According to r²SCAN+rVV10, the reaction F* + H* → HF(g) (recombinative desorption) at the two atoms of one dimer (Si-F and Ge-H) on otherwise clean Si(001)-2×1 (lateral cell size 2.36 nm²) (remark: this method missed its lab check on barriers) has an activation barrier of 2.41 eV, a reverse barrier (from the adsorbed products) of 0.07 eV and an overall barrier (largest rise from any state to a later one, desorption included) of 2.66 eV.